Simulation summary

- Y₂TiSnO₇ (space group Imma, orthorhombic): DFT-r2SCAN strain at the best simple match to Si(001) 6.3 %